{"compound": "wide model 6 of the a-Ti0.50(Si,Ge)0.50/Si0.5Ge0.5 interface with Sb_Ge in plane 4 (site 5, first shell of 3 Ge and 1 Si)", "method": "a tunnelling model on HSE06+SOC", "log10 of the contact resistivity in Ω cm²": -9.16}
{"compound": "Σ5 twist (100) grain boundary in Cu with S in hole 1 and S for its tight atom", "method": "r2SCAN (our DFT code, relaxing)", "segregation energy per defect [eV]": -0.487, "boundary energy [J/m²]": 0.376, "excess volume [Å]": 1.06}
{"compound": "O/Pt/Pt/Pd(111) at +4% strain", "method": "PET-MAD (a learned potential)", "O adsorption energy at 1/4 ML [eV]": -2.35, "O adsorption energy from 1/4 to 1/2 ML [eV]": -1.77, "O adsorption energy from 1/2 to 1 ML [eV]": -0.788, "upright O vibration at 1/4 ML [cm⁻¹]": 416}
{"compound": "Ru (20-21) grain boundary with O at interstitial site 1, C at interstitial site 3 and substitutional O at the loose site", "method": "r2SCAN (our DFT code, relaxing)", "segregation energy per defect [eV]": -1.36, "excess volume [Å]": 1.13, "specific resistance [fΩ m²]": 1.113}
{"compound": "C-decorated Ru (10-12) grain boundary (interstitial site 2 + tight substitutional site)", "method": "r2SCAN (our DFT code, relaxing)", "segregation energy per defect [eV]": -0.51, "excess volume [Å]": 0.790, "specific resistance [fΩ m²]": 0.8664}
{"compound": "P hopping along Si⁴⁺-O-Si⁴⁺ in amorphous SiO2, model A (across 1: Si-O-Si 119°)", "method": "HSE06 (VASP, on relaxed structures)", "energy change in the hop [eV]": -0.149, "migration barrier [eV]": 1.03}
{"compound": "indium dopant replacing silicon at site 1 of atomic plane 3 (coordinated by 4 Si) at the interface between silicon and amorphous Ti0.50Si0.50, sample 3", "method": "r2SCAN (VASP, relaxed, spin orbit: False)", "segregation energy from the bulk [eV]": -1.21, "shift of the electron barrier [eV]": 0.305, "volume added by the dopant [Å³]": 9.13}
{"compound": "the insertion of CClBr into H3C-SnH3", "method": "OrbMol (a learned potential, on PBE0 structures)", "insertion barrier [kJ/mol]": 34.73, "reaction energy [kJ/mol]": -295.54, "singlet-triplet gap of the attacker [kJ/mol]": 76.16}
{"compound": "selenium interstitial at site 3 (2 Hf and 5 Si neighbours) in an amorphous Hf0.50Si0.50 contact layer on silicon (sample 4)", "method": "r2SCAN (VASP, relaxed)", "segregation energy from the bulk [eV]": -0.377, "shift of the electron barrier [eV]": -0.0432, "volume added by the dopant [Å³]": 13.5}
{"compound": "O jump along Si³⁺–(CH2)_O–Ge_Si (Ge replacing Si⁴⁺) at the SiO2/Si(001) interface (model A, across, no. 12, θ(Si–O–Si) = 140°)", "method": "PET-MAD (a learned potential)", "energy change in the hop [eV]": 0.995, "migration barrier [eV]": 3.41}
{"compound": "O adlayer on a monolayer Ni film atop Cu on Ru(0001) under an imposed strain of -4.9%", "method": "the mean of r2SCAN and BEEF-vdW", "O adsorption energy at 1/4 ML [eV]": -2.76, "O adsorption energy from 1/4 to 1/2 ML [eV]": -1.86, "O adsorption energy from 1/2 to 1 ML [eV]": -0.386, "upright O vibration at 1/4 ML [cm⁻¹]": 474, "energy of swapping the top two layers under oxygen [eV/atom]": 0.29}
{"compound": "(10-13) grain boundary in Ru with O at interstitial sites 1 and 3", "method": "r2SCAN (our DFT code, on a learned potential's structure)", "specific resistance [fΩ m²]": 0.8399}
{"compound": "As hopping along Si⁰-Si³⁺-O at a Si(001)/SiO2 interface, model A (entry 2: Si-Si 2.33 Å, Si-O-Si 124°) at -1.2% strain", "method": "PET-MAD (a learned potential)", "formation energy relative to the atom in crystalline Si [eV]": 2.26, "energy change in the hop [eV]": 2.21}
{"compound": "Σ = 11 (332) boundary in molybdenum with O and S co-segregated to the large-volume and small-volume substitutional sites respectively", "method": "PET-MAD (a learned potential)", "segregation energy per defect [eV]": -1.66, "excess volume [Å]": 1.35}
{"compound": "Se for Si in plane 2 (site 1, with 4 Si as neighbours) at a contact of amorphous Ti0.50Si0.50 on Si, sample 1", "method": "r2SCAN (our DFT code, unrelaxed)", "segregation energy from the bulk [eV]": -1.06, "shift of the electron barrier [eV]": -0.272}
{"compound": "Co Σ5(210) GB with P and H interstitials at sites 1 and 3, respectively", "method": "PET-OMATPES (a learned potential)", "segregation energy per defect [eV]": -1.07, "boundary energy [J/m²]": -0.991, "excess volume [Å]": 0.820}